Simulation summary

Within RPBE, an O vacancy near the interface of Al-doped HfO2/SiO2 on Si(001) (0.8 Å into the amorphous SiO2 from interface 2, the first interface of SiO2 with HfO2, total charge 0, reaction: Si-Si + HF → Si-F + H-Si) (remark: one path at one site in one model; may include a change elsewhere in the stack; not checked against measurements) is found to have a forward barrier of 0.86 eV, a reverse barrier of 1.89 eV and a reaction energy (final less initial state) of -1.03 eV.